crystal	symmetry	functional	computed direct gap E_g^dir [eV]	computed band gap with SOC [eV]	expt.
CoAsS (cobalt sulfarsenide)	Pmn2₁	HSE06	1.77	0.79	CoAsS (cobaltite, Pca21): band gap = 0.5 eV
Na2AgNbSe4	I-42m	HSE06	1.71	1.68	-